DFT results

Task: estimate the HSE06 on r2SCAN geometries result for a Zn atom (bonded to 5 O; to 4 O without the defect; 3.01 Å from the defect) at interstitial H (charge -1; as a hydroxyl; nearest metals Zn at 2.4 Å, Ga at 2.4 Å, Zn at 2.5 Å, Zn at 2.6 Å and Ga at 2.6 Å) in amorphous In-Ga-Zn oxide (In:Ga:Zn = 1:3:6) (remark: such values missed their lab check; a learned potential made the glass; metals trap two of the electrons, and in HSE06 such forms are almost never as stable as charge +1; includes a lasting rearrangement of the glass).
Answer: ⁶⁷Zn NQCC (C_Q) -8.1 MHz

Q: What does r2SCAN give for a Zn atom (bonded to 4 O; 3.89 Å from the defect) at interstitial H (charge -1; as H on metal; nearest metals Zn at 1.6 Å, Ga at 1.9 Å, Ga at 2.7 Å, Zn at 2.7 Å and Zn at 3.6 Å) in non-crystalline In–Ga–Zn oxide with [In]:[Ga]:[Zn] = 1:3:2 (remark: such values missed their lab check; a learned potential made the glass; usually not the lowest form at this charge)?
A: The ⁶⁷Zn NQCC (C_Q) is -22.0 MHz and the η (EFG) is 0.67.

Task: estimate the r2SCAN result for a Zn atom (with a share of the trapped electrons; neighbours O at 2.03, 2.08 and 2.10 Å; nearest metal Zn at 2.44 Å; 1.54 Å from the defect) at an O vacancy (charge 0; the missing O was bonded to 4 Zn; nearest metals Zn at 1.5 Å, Zn at 1.7 Å, Zn at 2.4 Å, Zn at 2.9 Å and Zn at 3.0 Å) in amorphous Ga-Zn oxide (Ga:Zn = 1:5) (remark: such values missed their lab check; a learned potential made the glass; includes a lasting rearrangement of the glass).
Answer: ⁶⁷Zn NQCC (C_Q) -9.1 MHz and η (EFG) 0.64

Task: estimate the r2SCAN result for a Zn atom (bonded to 4 O; 3.21 Å from the defect) at an O vacancy holding one H (charge -1; as H on metal; the missing O was bonded to 4 Zn; nearest metals Zn at 1.8 Å, Zn at 1.8 Å, Zn at 2.0 Å, Zn at 2.2 Å and Ga at 3.1 Å) in amorphous GaZnO_x (Ga/Zn = 1/2) (remark: such values missed their lab check; a learned potential made the glass; it may ionize in a larger cell; metals trap two of the electrons, and in HSE06 such forms are almost never as stable as charge +1).
Answer: ⁶⁷Zn NQCC (C_Q) 30.1 MHz and η (EFG) 0.37

Task: estimate the HSE06 on r2SCAN geometries result for a Zn atom (bonded to 4 O; 3.52 Å from the defect) at an O vacancy holding one H (charge +1; as H on metal; the missing O was bonded to 2 Ga and 1 Zn; nearest metals Ga at 1.8 Å, Ga at 1.9 Å, Zn at 2.6 Å, Zn at 2.9 Å and Ga at 3.3 Å) in amorphous Ga-Zn oxide (Ga:Zn = 1:1) (remark: such values missed their lab check; a learned potential made the glass).
Answer: ⁶⁷Zn NQCC (C_Q) -17.9 MHz

Q: What does r2SCAN give for a Zn atom (bonded to 4 O; 3.96 Å from the defect) at an O vacancy (charge 0; the missing O was bonded to 2 In and 1 Zn; nearest metals Zn at 1.6 Å, In at 1.7 Å, In at 1.8 Å, In at 3.3 Å and Zn at 3.6 Å) in amorphous InZnO_x (In/Zn = 1/2) (remark: such values missed their lab check; a learned potential made the glass)?
A: The ⁶⁷Zn NQCC (C_Q) is 33.3 MHz and the η (EFG) is 0.30.

Task: estimate the r2SCAN result for a Zn atom (with a share of the trapped electrons; neighbours O at 2.00, 2.01 and 2.08 Å; nearest metal Zn at 2.39 Å; 2.55 Å from the defect) at interstitial H (charge -1; as a hydroxyl; nearest metals Ga at 2.4 Å, Zn at 2.5 Å, Zn at 3.1 Å, Ga at 3.1 Å and Zn at 3.2 Å) in amorphous Ga-Zn oxide (Ga:Zn = 2:1) (remark: such values missed their lab check; a learned potential made the glass; it may ionize in a larger cell; metals trap two of the electrons).
Answer: ⁶⁷Zn NQCC (C_Q) -17.0 MHz and η (EFG) 0.59

Q: What does r2SCAN give for a Zn atom (bonded to 4 O; 3.52 Å from the defect) at an O vacancy holding one H (charge -1; as H on metal; the missing O was bonded to 2 In and 2 Zn; nearest metals In at 2.0 Å, Zn at 2.0 Å, In at 2.1 Å, Zn at 2.3 Å and Ga at 3.4 Å) in non-crystalline In–Ga–Zn oxide with [In]:[Ga]:[Zn] = 2:1:2 (remark: such values missed their lab check; a learned potential made the glass; it may ionize in a larger cell; metals trap two of the electrons, and in HSE06 such forms are almost never as stable as charge +1)?
A: The ⁶⁷Zn NQCC (C_Q) is 22.7 MHz and the η (EFG) is 0.82.

Task: estimate the HSE06 on r2SCAN geometries result for a Zn atom (bonded to 3 O; to 4 O without the defect; 1.57 Å from the defect) at an O vacancy with one H 3.1 Å away (charge -1; as H on metal; the missing O was bonded to 1 Ga and 2 Zn; the metals nearest to the vacant site are Zn at 1.6 Å, Ga at 1.6 Å, Zn at 2.2 Å, Zn at 2.6 Å and In at 3.3 Å) in non-crystalline In–Ga–Zn oxide with [In]:[Ga]:[Zn] = 2:1:1 (remark: such values missed their lab check; a learned potential made the glass; the structure isn't a minimum in HSE06; it may ionize in a larger cell; metals trap two of the electrons, and in HSE06 such forms are almost never as stable as charge +1).
Answer: ⁶⁷Zn NQCC (C_Q) 30.8 MHz

Task: estimate the r2SCAN result for a Zn atom (bonded to 5 O; 2.44 Å from the defect) at interstitial H (charge +1; as a hydroxyl; nearest metals Zn at 2.4 Å, Zn at 2.5 Å, Zn at 2.5 Å, In at 2.8 Å and Zn at 2.9 Å) in amorphous InZnO_x (In/Zn = 2/1) (remark: such values missed their lab check; a learned potential made the glass).
Answer: ⁶⁷Zn NQCC (C_Q) 18.9 MHz and η (EFG) 0.74

Task: estimate the r2SCAN result for a Zn atom (bonded to 4 O; 2.47 Å from the defect) at interstitial H (charge +1; as a hydroxyl; nearest metals Zn at 2.4 Å, Zn at 2.5 Å, Zn at 2.5 Å, In at 2.6 Å and In at 2.7 Å) in non-crystalline In–Ga–Zn oxide with [In]:[Ga]:[Zn] = 5:1:3 (remark: such values missed their lab check; a learned potential made the glass; the structure isn't a minimum in HSE06; includes a lasting rearrangement of the glass).
Answer: ⁶⁷Zn NQCC (C_Q) 24.9 MHz and η (EFG) 0.35

Task: estimate the HSE06 on r2SCAN geometries result for a Zn atom (bonded to 5 O; 2.41 Å from the defect) at interstitial H (charge +1; as a hydroxyl; nearest metals Zn at 2.2 Å, Zn at 2.4 Å, Zn at 2.4 Å, Zn at 2.5 Å and Zn at 3.2 Å) in non-crystalline In–Ga–Zn oxide with [In]:[Ga]:[Zn] = 2:1:3 (remark: such values missed their lab check; a learned potential made the glass; includes a lasting rearrangement of the glass).
Answer: ⁶⁷Zn NQCC (C_Q) -21.6 MHz

Task: estimate the LAK on r2SCAN geometries result for a Zn atom (bonded to 4 O; 3.98 Å from the defect) at an O vacancy with one H 2.3 Å away (charge +1; as H on metal; the missing O was bonded to 1 In, 1 Ga and 2 Zn; the metals nearest to the vacant site are Ga at 2.0 Å, Zn at 2.2 Å, Zn at 2.4 Å, In at 3.0 Å and Ga at 3.1 Å) in amorphous InGaZnO4 (a-InGaZnO4) (remark: such values missed their lab check; a learned potential made the glass).
Answer: ⁶⁷Zn NQCC (C_Q) 16.6 MHz

Q: What does r2SCAN give for a Zn atom (bonded to 4 O; 3.59 Å from the defect) at interstitial H (charge -1; as H on metal; nearest metals Ga at 1.6 Å, In at 2.3 Å, Zn at 2.7 Å, In at 2.8 Å and In at 3.3 Å) in non-crystalline In–Ga–Zn oxide with [In]:[Ga]:[Zn] = 3:2:1 (remark: such values missed their lab check; a learned potential made the glass; usually not the lowest form at this charge)?
A: The ⁶⁷Zn NQCC (C_Q) is 27.5 MHz and the η (EFG) is 0.83.

Task: estimate the LAK on r2SCAN geometries result for a Zn atom (bonded to 4 O and 1 H; to 4 O without the defect; 1.78 Å from the defect) at an O vacancy with one H 2.7 Å away (charge -1; as H on metal; the missing O was bonded to 4 Zn; the metals nearest to the vacant site are Zn at 1.6 Å, Zn at 1.7 Å, Zn at 1.7 Å, Zn at 2.8 Å and Zn at 3.1 Å) in amorphous In-Zn oxide (In:Zn = 1:5) (remark: such values missed their lab check; a learned potential made the glass; metals trap two of the electrons, and in HSE06 such forms are almost never as stable as charge +1).
Answer: ⁶⁷Zn NQCC (C_Q) 8.1 MHz

Task: estimate the r2SCAN with semicore states result for a Zn atom (bonded to 4 O at 1.91 to 2.03 Å) in non-crystalline In–Ga–Zn oxide with [In]:[Ga]:[Zn] = 2:3:1 (undefected host, quenched structure no. 6) (remark: such values missed their lab check; a learned potential made the glass).
Answer: ⁶⁷Zn NQCC (C_Q) 12.6 MHz